Sr2SSe (P4/mmm)
functional: DFT (r2SCAN)
lowest Γ-point phonon frequency excluding acoustic modes (imaginary reported as negative): 76.45 cm-1
average ε∞: 4.478
orientation-averaged phonon thermal conductivity at room temperature: 8.242 W/m-K
κL (⊥ c, 300 K): 8.427 W/m-K
κL along the c axis at room temperature: 7.874 W/m-K
isotropic average of the lattice thermal conductivity tensor at room temperature in the absence of isotopic disorder: 8.411 W/m-K

Ir₃Ru (Pm-3m, no. 221)
functional: N12
cell volume per atom: 14 Å³ per atom